Simulation summary

formula & space group & case & method & remark & result \\
\hline
Hf2Sn3S9Se & Cm & - & r2SCAN+D3(BJ) & - & lattice constant a 13.51 Å; b lattice parameter 3.655 Å; lattice constant c 14.06 Å; mass per unit volume 5.174 g/cm3; average nearest-neighbor distance 2.557 Å; lattice parameter β (conventional cell) 92.45 degrees \\
Hf4SSe3Te4 & Pm & Lu_Hf (site 3 of 4), on 1 of 8 sublattice sites & rVV10 & - & electronic density of states near the Fermi level (within about 0.4 eV) 0.228 states/eV per atom \\
PdPt3Te8 & R-3 & - & DFT (PBEsol) & - & formation energy per atom -0.31 eV per atom \\
Ge7Si4C & Cm & V_Si (q = 0) (site 3 of 4), 36-site supercell, all Δμ = 0 relative to the elemental phases & HSE06 hybrid DFT & doubtful: it includes the strain energy of another functional's geometry & E_f 2.35 eV \\
Co9AgCu2 & C2/m & Pt_Cu, on 1 of 8 sublattice sites & PET-OMat-S (machine-learned potential) & - & substitutional energy -0.69 eV \\
Ni4AuIn & F-43m & neutral In vacancy, 24-atom cell & optB88-vdW & not the ground state; doubtful & electronic density of states near the Fermi level (within about 0.4 eV) 1.209 states/eV per atom \\
AgCrTe2 (10-10) surface & R-3m & 4.5 Å thick & MS1 & - & calculated band-gap energy 0.00 eV \\
FrLiPo (100) surface & P4/nmm & 10.3 Å thick & HSE12s+SOC & doubtful: it includes the strain energy of another functional's geometry & surface formation energy 0.21 J/m2 \\
Hf2Pd & Fd-3m & V_Pd (q = 0), Pd-rich case, periodic cell with 24 atoms & PET-MAD-S 1.6 (machine-learned potential) & - & E_f 2.87 eV \\
TaAg8 & I4/mmm & - & DFT (PBEsol) & - & mass per unit volume 11.50 g/cm3; average nearest-neighbor distance 2.831 Å; lattice constant a 8.800 Å; lattice constant c 3.893 Å; mean nearest-neighbour (NN) distance of silver for a coordination number of 12 2.876 Å \\
Ca2Au3Zn6 (10-10) surface & P-62m & 19.8 Å thick & r2SCAN meta-GGA & - & electron work function 3.72 eV \\
C54 RuAl2 (001) surface & - & 6.6 Å thick & r2SCAN meta-GGA & - & average nearest-neighbor distance 2.569 Å; height difference between the highest and lowest nuclei in the film 4.507 Å; minimum nearest-neighbour distance 2.516 Å \\